* the reaction Rh(CH2CHCH2)2* + O* → Rh(CH2CHCH2)* + CH2CH(CH2)O* on Rh(211): optB88-vdW//rev-vdW-DF2 (remark: the same calculation in rev-vdW-DF2 missed its lab check; the path may rise further; a much lower path may exist; only an estimate, as no saddle converged) activation energy Ea (reference: reactants adsorbed separately) 2.45 eV
* the reaction cyclo[C(CHCH)CCCHCH]* + O* → cyclo[C(CHC)CCCHCH]* + OH* on Ru(10-15): optB88-vdW//rev-vdW-DF2 (remark: the same calculation in rev-vdW-DF2 missed its lab check) activation energy Ea (reference: reactants adsorbed separately) 1.39 eV
* CHCCHCHCHO* + O* → CHCCHCHCO* + OH* step on the (110) surface of Mo: rev-vdW-DF2 (remark: this method missed its lab check) activation energy Ea (reference: reactants adsorbed separately) 1.42 eV